DFT results

Q: What does PET-OMat-S (machine-learned potential) give for brookite TiO2(010) surface (space group Pbca, orthorhombic) (film 4.6 angstroms in thickness)?
A: The E_surf is 0.59 J m-2.
Experiment gives TiO2 (brookite, Pbca) a mean surface energy of 1 J/m² (calorimetry).

Q: What does DFT (PBE) give for In substituting for Si in willemite-II Si3N4 (space group I-43d) (1 in 12) (remark: doubtful)?
A: The net spin magnetisation per cell is 0.006 μ_B and the highest spin moment of any atom is 0.000 μ_B.